1. ferroelectric orthorhombic hafnium(IV) oxide, O self-interstitial next to Si replacing Hf (O$_{\mathrm{i}}$–Si$_{\mathrm{Hf}}$), charge +1, spin 1/2, about C1 symmetry, nucleus: Hf with 7 O at 2.02 to 2.26 Å, 3.11 Å from the atom with the most spin: r2SCAN on HSE06 geometries (remark: the electron may be partly the host's own; the isotropic part lacks core polarization) isotropic hyperfine coupling constant of ¹⁷⁷Hf 15.1 MHz, ¹⁷⁷Hf anisotropic hyperfine parameter b (A∥ = a + 2b) 4.45 MHz
2. hafnium zirconate (space group Pc), Y replacing Hf next to Mg replacing Hf (Y$_{\mathrm{Hf}}$–Mg$_{\mathrm{Hf}}$), polar orthorhombic phase, Hf and Zr in alternate (001) planes, charge 0, spin 1/2, about C1 symmetry, nucleus: Hf with 8 O at 2.04 to 2.63 Å, 2.63 Å from the atom with the most spin: DD-PBE0 on HSE06 geometries (remark: a lower, rearranged state exists; the isotropic part lacks core polarization) isotropic hyperfine coupling constant of ¹⁷⁷Hf -9.82 MHz, ¹⁷⁷Hf anisotropic hyperfine parameter b (A∥ = a + 2b) -0.43 MHz
3. HfSiO4 (space group I41/amd), Y on Hf's site next to interstitial H, charge +1, spin 1/2, about C1 symmetry, nucleus: Hf with 8 O at 2.05 to 2.30 Å, 2.18 Å from the atom with the most spin: DFT-HSE06 (remark: the isotropic part lacks core polarization) isotropic hyperfine coupling constant of ¹⁷⁷Hf -17.3 MHz, ¹⁷⁷Hf anisotropic hyperfine parameter b (A∥ = a + 2b) -0.72 MHz
4. α-aluminum(III) oxide, Mg replacing Al next to Hf replacing Al (Mg$_{\mathrm{Al}}$–Hf$_{\mathrm{Al}}$), charge -1, spin 1/2, about C3 symmetry, nucleus: Hf with 6 O at 2.05 to 2.14 Å, part of the defect and with the most spin: DD-PBE0 on HSE06 geometries (remark: hardly checked against measurements for such a metal; the orbital term is left out, and may be large; the isotropic part lacks core polarization) isotropic hyperfine coupling constant of ¹⁷⁷Hf 41.6 MHz, ¹⁷⁷Hf anisotropic hyperfine parameter b (A∥ = a + 2b) 16.4 MHz